copper monoxide (CuO) [P42/mmc], fixed AgO cell
functional: rSCAN
N(E) within ~0.2 eV of EF: 0.614 states/eV per atom
average electron speed at the Fermi level: 2.776 10⁵ m/s

Li4NCl [R-3m], ε_biax = +0.5% in the (0001) plane
functional: WC
calculated minimum direct band gap: 1.899 eV

Sr2MgZn intermetallic [P4/mmm], +1.12% shear deformation between [100] and [001]
functional: HISS
remark: without LO-TO splitting
highest-frequency Γ mode without LO–TO splitting: 162 cm^-1

Sc3Pd2Ru intermetallic [P4/mmm]
functional: DFT (PBEsol)
bulk modulus B: 134 GPa

GeBi2Te4 [R-3m], -1.5% uniaxial strain along [0001]
functional: DFT-LDA
calculated VBM–CBM gap: 0.3 eV
expt.: unstrained GeBi2Te4 (R-3m): band gap = 0.2 eV (0 K)

Au2AsPSe8 [C2]
functional: DFT (PBEsol)
formation energy: 0.0 eV atom⁻¹

mercury zinc selenide (HgZn3Se4) [P-43m]
functional: EV93
calculated minimum direct band gap: 1.212 eV

Hf3TiC2N2 [Cmmm]
functional: r2SCAN meta-GGA
mass density: 11.41 g/cm^3
mean nearest-neighbour distance: 2.235 angstrom
lattice constant a: 6.414 angstrom
b: 8.979 angstrom
lattice parameter c: 3.213 angstrom
average Ti-site bond length (6 nearest neighbors): 2.244 angstrom